formula  symmetry  theory  result
C16H38Cl2CuN6O8  P-1  r2SCAN+rVV10  C 2p electron count per atom (filled states) 2.9; DOS-weighted average of E − E_VBM over occupied C 2p states -5.68 eV; O 2p electron count per atom (filled states) 4.6; DOS-weighted average of E − E_VBM over occupied O 2p states -4.56 eV; Cl 3p electron count per atom (filled states) 1.4; DOS-weighted average of E − E_VBM over occupied Cl 3p states -9.21 eV
C8H7NO4  P21/c  r2SCAN+rVV10  N 2p electron count per atom (filled states) 2.0; DOS-weighted average of E − E_VBM over occupied N 2p states -7.17 eV